DFT results

OsSbS [P21/c]; vdW-DF3-opt2; cell volume per atom 18.8 Å3/atom
KNb2Se4 [Pmm2]; r2SCAN+rVV10; maximum local moment m_max 0.28 μ_B; volume magnetization μ0M 0.04 T; Fermi-level spin polarization magnitude 11 %; energy gain of the FM state over the most stable alternative spin configuration 6 meV per magnetic atom
Mg3CaCs4F12 [R-3m]; r²SCAN; ΔEf -3.58 eV/atom
Zr2CsO3N [P-1]; r2SCAN+rVV10; theoretical minimum vertical gap between the valence and conduction bands 3.65 eV
Al4HfSc [F-43m]; r²SCAN; shear elastic modulus 97 GPa; modulus of elasticity in tension 225 GPa
CrB-type NbB [Cmcm]; r²SCAN; shear elastic modulus 210.1 GPa; modulus of elasticity in tension 502 GPa
Mn2OCl2 [I-4m2]; r2SCAN+U; maximum local moment m_max 4.03 μ_B; volume magnetization μ0M 0.00 T; energy gain of the FM state over the most stable alternative spin configuration -117 meV per magnetic atom
Al9Pt5Ni4 [P-3m1]; PBE; cell volume per atom 13.7 Å3/atom
Sn2Au3K [Cmcm]; r²SCAN; ΔEf -0.20 eV/atom
CoRb2S2 [Ibam]; r2SCAN+rVV10; ΔEf -1.04 eV/atom
PtNd2BaO5 [P4/mbm]; PBE (remark: 4f levels left out); theoretical minimum vertical gap between the valence and conduction bands 2.56 eV
Y2S3 [Pnma]; r²SCAN; ρ 4.20 g cm⁻³; energy relative to the most stable decomposition products 17 meV/atom; energy of cohesion 5.81 eV/atom; vs experiment: Y2S3 (P21/m): density = 3.82 g/cm³, cohesive energy = 5.91 eV per atom (heats of formation)
AgSbTe2 [R-3m]; HSEsol; magnetic moment per atom 0.00 Bohr magnetons per atom
HfAuNaF6 [P-6]; r²SCAN; ρ 7.85 g cm⁻³; energy of cohesion 4.79 eV/atom
ordered K1.5Li0.5Ti2O5 [Cm]; r2SCAN+rVV10; ρ 3.31 g cm⁻³; energy of cohesion 5.89 eV/atom
Al2CoCe [Cmcm]; r²SCAN; maximum local moment m_max 1.11 μ_B; volume magnetization μ0M 0.00 T; Fermi-level spin polarization magnitude 0.0 %